Computed values

2H-MoS2:Ti (P63/mmc, [Ti] = 3.7×10²⁰ cm⁻³, 2% of Mo sites), bulk layered material, ordered neutral dopants, lattice constants fixed at pristine r2SCAN+rVV10 values, SOC neglected; LAK on r2SCAN+rVV10 geometries (remark: not checked against measurements; its carriers just fill a band of the ordered array, and might be free in a random alloy); energy shift upon doping of the lowest component of the split valence band maximum: -0.419 eV; Bloch spectral weight of the lowest level of the split VBM: 13 %; energy of the second-lowest VBM-derived level in the doped crystal relative to the undoped VBM: 0.106 eV; VBM spectral weight (second split component from the bottom): 86 %
Sb_Mg-doped MgZnO2 (Pmc2_1, 3.12% of Mg sites, 6.6×10^20 cm^-3), ordered alloy, periodic dopants in charge state q = 0, undoped lattice parameters from r2SCAN, w/o SOC; TASK on r2SCAN geometries (remark: not checked against measurements); energy shift upon doping of the lowest component of the split valence band maximum: -0.258 eV; Bloch spectral weight of the lowest level of the split VBM: 14 %; energy of the second-lowest VBM-derived level in the doped crystal relative to the undoped VBM: 0.014 eV; VBM spectral weight (second split component from the bottom): 57 %; doping-induced shift of the third-lowest level into which the valence band edge splits: 0.092 eV; spectral weight of the third-lowest level into which the valence band edge splits: 22 %
MgZnO2:Ge (space group Pmc2₁) with Ge substituting 6.25% of Mg, [Ge_Mg] = 1.3×10²¹ cm⁻³, ordered alloy, periodic dopants in charge state q = 0, undoped lattice parameters from r2SCAN, w/o SOC; LAK on r2SCAN geometries (remark: not checked against measurements; the valence band edge is ill-defined); energy shift upon doping of the lowest component of the split valence band maximum: -0.080 eV; Bloch spectral weight of the lowest level of the split VBM: 65 %; energy of the second-lowest VBM-derived level in the doped crystal relative to the undoped VBM: 0.217 eV; VBM spectral weight (second split component from the bottom): 22 %
crystalline InGaZnO4 (R3m) at a substitutional Sb doping level of 3.1×10²¹/cm³ (Ga-site fraction 25%), ordered uncharged dopants of point symmetry m, crystal with separate gallium and zinc layers, r2SCAN-optimized lattice of the undoped material, spin-orbit effects ignored; LAK on r2SCAN geometries (remark: not checked against measurements); energy shift upon doping of the lowest component of the split valence band maximum: -0.143 eV; Bloch spectral weight of the lowest level of the split VBM: 9 %; energy of the second-lowest VBM-derived level in the doped crystal relative to the undoped VBM: -0.068 eV; VBM spectral weight (second split component from the bottom): 34 %; doping-induced shift of the third-lowest level into which the valence band edge splits: -0.003 eV; spectral weight of the third-lowest level into which the valence band edge splits: 43 %
α-Ga2O3 (R-3c) with a 3.12% Ce fraction on the Ga sublattice (1.3×10²¹ cm⁻³), periodic neutral impurities, r2SCAN lattice of the undoped host, spin-orbit coupling neglected; HSE06 on r2SCAN geometries (remark: not checked against measurements; the valence band edge is ill-defined); energy of the lowest majority-spin VBM-derived level relative to the undoped VBM: -0.054 eV; majority-spin spectral weight of the lowest VBM sublevel: 26 %; doping-induced valence-band-edge shift ΔEv for the second-lowest split component (majority spin): -0.011 eV; spectral weight of the 2nd-lowest sublevel of the split VB edge for majority spin: 39 %; change in energy on doping of the third-lowest level split from the valence band edge, majority spin: 0.035 eV; spectral weight of the third-lowest level into which the valence band edge splits, majority spin: 20 %
Zn2SnO4 (P4122) with 12.5% Ce substitution for Zn (3.1×10²¹ cm⁻³), ordered array of neutral impurities, 4 nearest-neighbor O, pure host's r2SCAN lattice, spin-orbit coupling neglected; LAK on r2SCAN geometries (remark: not checked against measurements); energy of the lowest majority-spin VBM-derived level relative to the undoped VBM: -0.363 eV; majority-spin spectral weight of the lowest VBM sublevel: 10 %; doping-induced valence-band-edge shift ΔEv for the second-lowest split component (majority spin): -0.276 eV; spectral weight of the 2nd-lowest sublevel of the split VB edge for majority spin: 16 %; change in energy on doping of the third-lowest level split from the valence band edge, majority spin: -0.210 eV; spectral weight of the third-lowest level into which the valence band edge splits, majority spin: 7 %
anatase TiO2 (I41/amd) with a 3.12% H fraction on the O sublattice (1.8×10²¹ cm⁻³), periodic neutral impurities, r2SCAN lattice of the undoped host, spin-orbit coupling neglected; HSE06 on r2SCAN geometries (remark: not checked against measurements); energy shift upon doping of the lowest component of the split valence band maximum: -0.145 eV; Bloch spectral weight of the lowest level of the split VBM: 7 %; energy of the second-lowest VBM-derived level in the doped crystal relative to the undoped VBM: -0.088 eV; VBM spectral weight (second split component from the bottom): 78 %
4H-SiC (P63mc) with Tl on 6.25% of the Si sites (3.0×10²¹ cm⁻³), periodic array of neutral dopants, site beside 4 C (hexagonal), at the undoped r2SCAN lattice, site symmetry 3m, no spin-orbit coupling; HSE06 on r2SCAN geometries (remark: not checked against measurements; another form is close in energy, and other methods may prefer it; the valence band edge is ill-defined); energy of the lowest majority-spin VBM-derived level relative to the undoped VBM: -0.315 eV; majority-spin spectral weight of the lowest VBM sublevel: 56 %; doping-induced valence-band-edge shift ΔEv for the second-lowest split component (majority spin): 0.549 eV; spectral weight of the 2nd-lowest sublevel of the split VB edge for majority spin: 33 %
3C-SiC (F-43m) with Tl on 6.25% of the C sites (3.0×10²¹ cm⁻³), periodic array of neutral dopants, at the undoped r2SCAN lattice, no spin-orbit coupling; LAK on r2SCAN geometries (remark: not checked against measurements; its carriers are neither clearly free nor bound; the valence band edge is ill-defined); energy of the lowest majority-spin VBM-derived level relative to the undoped VBM: -0.586 eV; majority-spin spectral weight of the lowest VBM sublevel: 67 %; doping-induced valence-band-edge shift ΔEv for the second-lowest split component (majority spin): 1.942 eV; spectral weight of the 2nd-lowest sublevel of the split VB edge for majority spin: 24 %
F-43m 3C-SiC with O impurities filling 3.12% of the Si sites (N_O = 1.5×10²¹ cm⁻³), periodic dopants (q = 0, site sym. mm2), undoped r2SCAN cell, w/o SOC; HSE06 on r2SCAN geometries (remark: not checked against measurements); energy of the lowest majority-spin VBM-derived level relative to the undoped VBM: -0.128 eV; majority-spin spectral weight of the lowest VBM sublevel: 31 %; doping-induced valence-band-edge shift ΔEv for the second-lowest split component (majority spin): 0.015 eV; spectral weight of the 2nd-lowest sublevel of the split VB edge for majority spin: 57 %
c-Si (Fd-3m) at a substitutional Cd doping level of 7.7×10²⁰ cm⁻³ (atomic fraction 1.56%), periodic neutral impurities, r2SCAN lattice of the undoped host, spin-orbit coupling neglected; r2SCAN meta-GGA (remark: not checked against measurements; its carriers are neither clearly free nor bound; the valence band edge is ill-defined); energy of the lowest minority-spin VBM-derived level relative to the undoped VBM: -0.391 eV; spectral weight of the lowest-lying minority-spin level derived from the valence-band edge: 44 %; doping-induced shift of the second-lowest level of the split valence band edge (minority spin): 0.512 eV; spectral weight of the 2nd-lowest sublevel of the split VB edge for minority spin: 53 %
InGaZnO4 (R3m) with Br on 6.25% of the O sites (3.1×10²¹ cm⁻³), crystal with Ga and Zn in separate layers, periodic array of neutral dopants, site beside 1 Ga and 3 Zn, at the undoped r2SCAN lattice, site symmetry 3m, no spin-orbit coupling; HSE06 on r2SCAN geometries (remark: not checked against measurements; the structure may be peculiar to so small a cell); energy shift upon doping of the lowest component of the split valence band maximum: -0.386 eV; Bloch spectral weight of the lowest level of the split VBM: 12 %; energy of the second-lowest VBM-derived level in the doped crystal relative to the undoped VBM: -0.276 eV; VBM spectral weight (second split component from the bottom): 53 %
SiGe (F-43m) with Mn on 3.12% of the Ge sites (7.3×10²⁰ cm⁻³), ordered alloy, periodic array of neutral dopants, at the undoped r2SCAN lattice, no spin-orbit coupling; LAK on r2SCAN geometries (remark: not checked against measurements; its carriers are neither clearly free nor bound; the valence band edge is ill-defined); energy of the lowest majority-spin VBM-derived level relative to the undoped VBM: -0.380 eV; majority-spin spectral weight of the lowest VBM sublevel: 50 %; doping-induced valence-band-edge shift ΔEv for the second-lowest split component (majority spin): 0.652 eV; spectral weight of the 2nd-lowest sublevel of the split VB edge for majority spin: 47 %
SnO2 (P42/mnm) heavily doped with I to 1.7×10²¹ cm⁻³ (3.12% substitution of O), neutral dopants repeated periodically, r2SCAN lattice constants of the undoped host, site symmetry m (Cs), SOC neglected; HSE06 on r2SCAN geometries (remark: not checked against measurements; the host is distorted throughout the cell; another form is close in energy, and other methods may prefer it); energy shift upon doping of the lowest component of the split valence band maximum: -0.201 eV; Bloch spectral weight of the lowest level of the split VBM: 72 %; energy of the second-lowest VBM-derived level in the doped crystal relative to the undoped VBM: 0.550 eV; VBM spectral weight (second split component from the bottom): 8 %
F_O-doped cubic SrTiO3 (Pm-3m) at 1.23% O-site occupancy (6.2×10^20 cm^-3), periodic neutral impurities, r2SCAN lattice of the undoped host, spin-orbit coupling neglected; LAK on r2SCAN geometries (remark: not checked against measurements; forms that distort the whole host were lower); energy shift upon doping of the lowest component of the split valence band maximum: -0.203 eV; Bloch spectral weight of the lowest level of the split VBM: 11 %; energy of the second-lowest VBM-derived level in the doped crystal relative to the undoped VBM: -0.016 eV; VBM spectral weight (second split component from the bottom): 88 %
crystalline InGaZnO4 (R3m) at a substitutional P doping level of 1.4×10²¹/cm³ (Zn-site fraction 11.1%), ordered uncharged dopants of point symmetry m, crystal with separate gallium and zinc layers, r2SCAN-optimized lattice of the undoped material, spin-orbit effects ignored; TASK on r2SCAN geometries (remark: not checked against measurements; the host is distorted throughout the cell; another form is close in energy, and other methods may prefer it; the valence band edge is ill-defined); energy shift upon doping of the lowest component of the split valence band maximum: -0.271 eV; Bloch spectral weight of the lowest level of the split VBM: 17 %; energy of the second-lowest VBM-derived level in the doped crystal relative to the undoped VBM: 0.031 eV; VBM spectral weight (second split component from the bottom): 21 %; doping-induced shift of the third-lowest level into which the valence band edge splits: 0.245 eV; spectral weight of the third-lowest level into which the valence band edge splits: 14 %
4H-SiC (space group P6₃mc) with 1.56% of the Si atoms replaced by O (7.6×10²⁰ cm⁻³), dopants neutral and periodically repeated, site with 4 C nearest neighbours (hexagonal), cell held at the undoped r2SCAN lattice, Wyckoff site symmetry m, SOC off; HSE06 on r2SCAN geometries (remark: not checked against measurements; another form is close in energy, and other methods may prefer it); energy of the lowest minority-spin VBM-derived level relative to the undoped VBM: 0.006 eV; spectral weight of the lowest-lying minority-spin level derived from the valence-band edge: 43 %; doping-induced shift of the second-lowest level of the split valence band edge (minority spin): 0.094 eV; spectral weight of the 2nd-lowest sublevel of the split VB edge for minority spin: 41 %
Zn2SnO4 (P4122) with 6.25% Cl substitution for O (3.1×10²¹ cm⁻³), periodic array of neutral dopants, site beside 3 Zn and 1 Sn, at the undoped r2SCAN lattice, no spin-orbit coupling; LAK on r2SCAN geometries (remark: not checked against measurements); energy shift upon doping of the lowest component of the split valence band maximum: -0.241 eV; Bloch spectral weight of the lowest level of the split VBM: 11 %; energy of the second-lowest VBM-derived level in the doped crystal relative to the undoped VBM: -0.165 eV; VBM spectral weight (second split component from the bottom): 10 %; doping-induced shift of the third-lowest level into which the valence band edge splits: -0.111 eV; spectral weight of the third-lowest level into which the valence band edge splits: 27 %
In2O3:I (Ia-3, [I] = 9.5×10²⁰ cm⁻³, 2.08% of O sites), periodic neutral impurities, r2SCAN lattice of the undoped host, spin-orbit coupling neglected; r2SCAN meta-GGA (remark: not checked against measurements); energy shift upon doping of the lowest component of the split valence band maximum: -0.161 eV; Bloch spectral weight of the lowest level of the split VBM: 25 %; energy of the second-lowest VBM-derived level in the doped crystal relative to the undoped VBM: -0.059 eV; VBM spectral weight (second split component from the bottom): 11 %; doping-induced shift of the third-lowest level into which the valence band edge splits: -0.009 eV; spectral weight of the third-lowest level into which the valence band edge splits: 52 %
P-doped ZnSe (F-43m, 3.4×10²⁰ cm⁻³, 1.56% of Se sites substituted), periodic neutral impurities, r2SCAN lattice of the undoped host, spin-orbit coupling neglected; r2SCAN meta-GGA (remark: not checked against measurements); energy shift upon doping of the lowest component of the split valence band maximum: -0.238 eV; Bloch spectral weight of the lowest level of the split VBM: 16 %; energy of the second-lowest VBM-derived level in the doped crystal relative to the undoped VBM: 0.093 eV; VBM spectral weight (second split component from the bottom): 83 %
Zn2SnO4 (P4122) with Sb on 25% of the Sn sites (3.1×10²¹ cm⁻³), periodic array of neutral dopants, at the undoped r2SCAN lattice, no spin-orbit coupling; r2SCAN meta-GGA (remark: not checked against measurements); energy shift upon doping of the lowest component of the split valence band maximum: -0.281 eV; Bloch spectral weight of the lowest level of the split VBM: 21 %; energy of the second-lowest VBM-derived level in the doped crystal relative to the undoped VBM: -0.063 eV; VBM spectral weight (second split component from the bottom): 50 %; doping-induced shift of the third-lowest level into which the valence band edge splits: 0.022 eV; spectral weight of the third-lowest level into which the valence band edge splits: 27 %
In2O3:Ti (Ia-3, [Ti] = 4.8×10²⁰ cm⁻³, 1.56% of In sites), uncharged dopants in a regular array, each next to 6 oxygen atoms, r2SCAN lattice as before doping, point symmetry 2 at the dopant, SOC ignored; TASK on r2SCAN geometries (remark: not checked against measurements; another form is close in energy, and other methods may prefer it); energy shift upon doping of the lowest component of the split valence band maximum: -0.172 eV; Bloch spectral weight of the lowest level of the split VBM: 9 %; energy of the second-lowest VBM-derived level in the doped crystal relative to the undoped VBM: -0.006 eV; VBM spectral weight (second split component from the bottom): 87 %
Zn2SnO4 (P4122) with 25% W substitution for Sn (3.1×10²¹ cm⁻³), periodic neutral impurities, r2SCAN lattice of the undoped host, spin-orbit coupling neglected; r2SCAN meta-GGA (remark: not checked against measurements; dopant states pin the Fermi level, so the carrier count is an estimate); energy of the lowest majority-spin VBM-derived level relative to the undoped VBM: -0.252 eV; majority-spin spectral weight of the lowest VBM sublevel: 22 %; doping-induced valence-band-edge shift ΔEv for the second-lowest split component (majority spin): -0.019 eV; spectral weight of the 2nd-lowest sublevel of the split VB edge for majority spin: 36 %; change in energy on doping of the third-lowest level split from the valence band edge, majority spin: 0.031 eV; spectral weight of the third-lowest level into which the valence band edge splits, majority spin: 37 %
Cl-doped InAs (F-43m, 5.6×10²⁰ cm⁻³, 3.12% of As sites substituted), periodic array of neutral dopants, at the undoped r2SCAN+rVV10 lattice, site symmetry mm2, no spin-orbit coupling; LAK on r2SCAN geometries (remark: not checked against measurements; the host is distorted throughout the cell); energy shift upon doping of the lowest component of the split valence band maximum: -0.090 eV; Bloch spectral weight of the lowest level of the split VBM: 59 %; energy of the second-lowest VBM-derived level in the doped crystal relative to the undoped VBM: 0.045 eV; VBM spectral weight (second split component from the bottom): 28 %
F-43m 3C-SiC with Cd impurities filling 3.12% of the Si sites (N_Cd = 1.5×10²¹ cm⁻³), periodic neutral impurities, r2SCAN lattice of the undoped host, spin-orbit coupling neglected; HSE06 on r2SCAN geometries (remark: not checked against measurements; the valence band edge is ill-defined); energy of the lowest majority-spin VBM-derived level relative to the undoped VBM: -0.415 eV; majority-spin spectral weight of the lowest VBM sublevel: 39 %; doping-induced valence-band-edge shift ΔEv for the second-lowest split component (majority spin): 0.224 eV; spectral weight of the 2nd-lowest sublevel of the split VB edge for majority spin: 56 %
4H-SiC:Pb (P63mc, [Pb] = 1.3×10²¹ cm⁻³, 2.78% of Si sites), neutral dopant in a periodic supercell, hexagonal site with 4 C neighbors, undoped r2SCAN lattice parameters, 3m site symmetry, without SOC; r2SCAN meta-GGA (remark: not checked against measurements; another form is close in energy, and other methods may prefer it); energy shift upon doping of the lowest component of the split valence band maximum: -0.381 eV; Bloch spectral weight of the lowest level of the split VBM: 19 %; energy of the second-lowest VBM-derived level in the doped crystal relative to the undoped VBM: 0.086 eV; VBM spectral weight (second split component from the bottom): 78 %